First-principles data

Nb3SnSe2S6, two-dimensional structure | PET-OMat-S (machine-learned potential) (remark: doubtful: the cell and its end members may not have kept one structure) | energy of mixing from Nb3SnS8 and Nb3SnSe8 as such sheets: -5.027 meV/atom